Calculated properties

According to r²SCAN, Sc<sub>4</sub>C<sub>2</sub>As [Cmcm] has an electrons per atom (filled shells, Sc 3d) of 1.7, an electrons per atom (filled shells, C 2p) of 3.5, a band centre from the Fermi level (filled shells, C 2p) of -2.04 eV, an electrons per atom (filled shells, As 4s) of 1.6, a band centre from the Fermi level (filled shells, As 4s) of -11.25 eV and an electrons per atom (filled shells, As 4p) of 4.1.